DFT results

Task: estimate the PBE result for calcium cyanamide (space group R-3m, No. 166) (+1.5% (0001) biaxial strain).
Answer: theoretical minimum direct energy gap 4.407 eV